DFT results

* tetragonal RhNi₂Ag₃ (space group P4/mmm, tetragonal), keeping the RhNi₂Zn₃ lattice: r2SCAN+rVV10 density of electronic states g(E) within roughly 0.2 eV on either side of the Fermi level 1.006 states/eV per atom, spin polarization P close to the Fermi level -67.27 %, largest on-site spin moment 0.682 μB
* cubic RuCoGaGe (space group F4̄3m, cubic): r²SCAN density of electronic states g(E) within roughly 0.2 eV on either side of the Fermi level 0.420 states/eV per atom, avg. Fermi velocity vF 2.834 10⁵ m/s, direction-averaged Drude plasma frequency 3.826 eV, direction-averaged ρλ 20.00 10⁻¹⁶ Ω m²
* orthorhombic Ir₃Mg (space group Cmmm, orthorhombic): r²SCAN density of electronic states g(E) within roughly 0.2 eV on either side of the Fermi level 0.726 states/eV per atom, avg. Fermi velocity vF 5.252 10⁵ m/s, direction-averaged Drude plasma frequency 7.117 eV, direction-averaged ρλ 6.743 10⁻¹⁶ Ω m²
* rhombohedral CaNiCu₂ (space group R3m, rhombohedral): vdW-DF-cx density of electronic states g(E) within roughly 0.2 eV on either side of the Fermi level 0.439 states/eV per atom, avg. Fermi velocity vF 5.648 10⁵ m/s
* MoPd4 (space group I4/m), +3% biaxial strain in the (001) plane: HSE density of electronic states g(E) within roughly 0.2 eV on either side of the Fermi level 0.576 states/eV per atom, energy relative to the unstrained structure 13.61 meV atom⁻¹, mean biaxial stress (tension positive) 4.721 GPa
* Ta3Nb3Ir2 (space group Pmm2): DFT-LDA density of electronic states g(E) within roughly 0.2 eV on either side of the Fermi level 0.580 states/eV per atom
* NiAu2 (space group I4/mmm): AM05 (remark: doubtful: the average over energy may be far from the value at the Fermi level itself, and can even change the other way) density of electronic states g(E) within roughly 0.2 eV on either side of the Fermi level 0.887 states/eV per atom, avg. Fermi velocity vF 3.508 10⁵ m/s
* orthorhombic NbZr₂TiN₂ (space group Amm2, orthorhombic): r²SCAN density of electronic states g(E) within roughly 0.2 eV on either side of the Fermi level 0.436 states/eV per atom, direction-averaged Drude plasma frequency 3.619 eV, direction-averaged ρλ 16.06 10⁻¹⁶ Ω m²
* cubic Mn₂CoSn (space group F4̄3m, cubic), -2% (111) biaxial strain: optB88-vdW density of electronic states g(E) within roughly 0.2 eV on either side of the Fermi level 1.364 states/eV per atom, avg. Fermi velocity vF 2.043 10⁵ m/s
* trigonal ZrMoC (space group P31m, trigonal), keeping the TiMoC lattice: HSE12 density of electronic states g(E) within roughly 0.2 eV on either side of the Fermi level 0.330 states/eV per atom
* orthorhombic MgAl (space group Cmcm, orthorhombic): MS0 (remark: doubtful: it relaxed to a cell whose proportions differ from the given one's by over 8%) density of electronic states g(E) within roughly 0.2 eV on either side of the Fermi level 0.368 states/eV per atom, avg. Fermi velocity vF 10.21 10⁵ m/s
* orthorhombic HfTi₂Au₂NiAl₃ (space group Amm2, orthorhombic), keeping the HfTi₂Rh₂NiAl₃ lattice: r²SCAN density of electronic states g(E) within roughly 0.2 eV on either side of the Fermi level 0.614 states/eV per atom
* tetragonal SrCuPF (space group P4/nmm, tetragonal): r²SCAN density of electronic states g(E) within roughly 0.2 eV on either side of the Fermi level 0.332 states/eV per atom
* trigonal In₂ZrH₆ (space group P3̄m1, trigonal): rVV10 (remark: doubtful: it relaxed to a cell whose proportions differ from the given one's by over 8%) density of electronic states g(E) within roughly 0.2 eV on either side of the Fermi level 0.313 states/eV per atom
* VCu3 (space group Pm-3m), on the lattice of VIr3: SCAN density of electronic states g(E) within roughly 0.2 eV on either side of the Fermi level 0.597 states/eV per atom, avg. Fermi velocity vF 3.620 10⁵ m/s, spin polarization P close to the Fermi level 8.16 %, largest on-site spin moment 2.385 μB
* trigonal Hf₂C (space group P3̄m1, trigonal), keeping the Ta₂C lattice: GGA-PBEsol density of electronic states g(E) within roughly 0.2 eV on either side of the Fermi level 0.546 states/eV per atom, avg. Fermi velocity vF 3.594 10⁵ m/s